Calculations on Al/Mo-codoped ZrO2 in the antipolar Pbca phase, 12.5 cation% Al and 6.25 cation% Mo (stress-free, one quasi-random Zr26Al4Mo2O64 cell) with HSE06 on r²SCAN+rVV10 geometries (remark: not checked against measurements; the monoclinic phase is strongly distorted) yield a ΔE relative to the monoclinic phase of 120.3 meV per formula unit.

With r²SCAN, we obtain for Al/V-codoped ZrO2 in the antipolar Pbca phase, 6.25 cation% Al and 6.25 cation% V (stress-free, one quasi-random Zr28Al2V2O64 cell) (remark: not checked against measurements) a ΔE relative to the monoclinic phase of 74.2 meV per formula unit.